Calculated properties

Q: What does PBE give for In4As3P (P-43m)?
A: The enthalpy of formation is -0.24 eV atom⁻¹.

Q: What does PBEsol give for Sn3Zr2TiO9 (Amm2)?
A: The frequency of the lowest Γ-point optical mode (negative values denote imaginary frequencies) is -129.7 cm-1.